Simulation summary

| compound | space group | functional | result |
|---|---|---|---|
| Ga4 Y3 Zn4 | #71 | DFT-r2SCAN | unscreened intraband plasma energy 3.20 eV; unscreened plasma energy (minimum over polarisation directions) 2.76 eV; first (lowest) plasmon energy 13.93 eV; total solar absorptance of an opaque surface 44 %; light transmittance τv of a 10 nm layer 17 %; width of the photon-energy range with hyperbolic dispersion 0.00 eV |
| C6H16Cl2N2O3 | #4 | r²SCAN+rVV10 | DOS effective mass md* of the conduction band 1.1 mₑ; conduction band effective density of states Nc at 300 K 2.9e+19 cm^-3; splitting between the lowest and second-lowest conduction bands 0.64 eV; hole effective mass 8.1 mₑ; m*_DOS,h 9.2 mₑ; effective DOS Nv (T = 300 K) 7e+20 cm^-3 |